{"compound": "Ca2AlNbO6", "space_group": "I4/m, no. 87", "method": "HSE", "remark": "doubtful", "hole conductivity effective mass (directional harmonic mean) [m₀]": 1.651}
{"compound": "Cu3VSSe3", "space_group": "R3m, no. 160", "method": "r²SCAN", "hole conductivity effective mass (directional harmonic mean) [m₀]": 0.597}
{"compound": "Ba4AsBr4Cl", "space_group": "Immm, no. 71", "method": "r²SCAN", "remark": "doubtful", "hole conductivity effective mass (directional harmonic mean) [m₀]": 0.953}
{"compound": "Ba4SeS2Te", "space_group": "Pmmm, no. 47", "method": "GGA-PBEsol", "hole conductivity effective mass (directional harmonic mean) [m₀]": 0.435, "modulus of rigidity (Hill average) [GPa]": 22.59, "isotropic Young's modulus in the Voigt–Reuss–Hill (VRH) scheme [GPa]": 57.04, "highest zone-center phonon frequency of the computed cell [cm^-1]": 192.0, "enthalpy of mixing ΔH_mix from the Pmmm end members Ba4Se3Te and Ba4S3Te [meV atom⁻¹]": 15.83, "Poisson's ratio (Hill)": 0.262}
{"compound": "LiCuGa2Se4", "space_group": "I-42m, no. 121", "method": "WC", "hole conductivity effective mass (directional harmonic mean) [m₀]": 0.287}
{"compound": "BaSrPb2O6", "space_group": "Imm2, no. 44", "method": "PBEsol+D3(BJ)", "remark": "doubtful", "hole conductivity effective mass (directional harmonic mean) [m₀]": 2.134}
{"compound": "Cs3Au2Br", "space_group": "Immm", "method": "LDA", "hole conductivity effective mass (directional harmonic mean) [m₀]": 0.656}
{"compound": "InSbV2O8", "space_group": "P2, no. 3", "method": "LDA", "hole conductivity effective mass (directional harmonic mean) [m₀]": 1.218}